First-principles data

| crystal | symmetry | method | remark | energy relative to the ordered I-42d structure [meV/atom] |
|---|---|---|---|---|
| AgInSe2 | Pmn21 | DFT-HSE06 | doubtful: it includes the strain energy of another functional's geometry | 75.56 |